wurtzite ZnO co-doped with Na (16.7% of cation sites) and Y (16.7% of cation sites), no applied stress, one SQS realization with cell contents Zn₃₂Na₈Y₈O₄₈, uniformly poled (one domain)
functional: r²SCAN+rVV10
elastic stiffness coefficient C33, clamped-ion contribution: 256 GPa